HSE12s gives the RhZn2Ga(0001) surface in P6_3/mmc (t_film = 7.9 Å) (remark: doubtful: it includes the strain energy of another functional's geometry) a surface energy γ of 1.1 J/m2.

SevenNet-l3i5 (machine-learned potential) predicts that In3Se in R-3m (remark: doubtful: it relaxed to a cell whose proportions differ from the given one's by over 8%) has a mean atomic volume of 28 Å^3/atom.

SCAN gives Mg3Y3Au2Ag in P-62m an average DOS within approximately ±0.4 eV of the Fermi level of 0.738 states/eV per atom.

r2SCAN predicts that the Ti5Ru4Pd(101) surface in P4/mmm (t_film = 9.0 Å) has a mean nearest-neighbour (NN) spacing of 2.535 Å, a film thickness (nucleus to nucleus) of 8.290 Å and a separation of the closest pair of atoms of 2.361 Å.